- clean Ag(111), ordered monolayer of the phosphonic acid C7H9O3P (R-PO(OH)2 → RPO3H* + ½ H2, R = benzyl), Γ = 4.63 molecules nm⁻², 2/cell: optB88-vdW on rev-vdW-DF2 geometries (remark: not checked against measurements) reaction energy per molecule (from the uncoated surface and the gas, negative if favourable) -1.82 eV